Computed values

r2SCAN+rVV10 gives one Mg atom on free-standing nanoporous graphene with a pore made by removing one carbon hexagon, its 6 rim atoms replaced by O (adsorbed state, relaxed) a Mg Bader charge of 0.09 e, a Hirshfeld spin moment of Mg of 0.00 μ_B, a net magnetic moment (spin) of 0 μ_B and a nearest-neighbour Mg–O distance of 3.73 Å.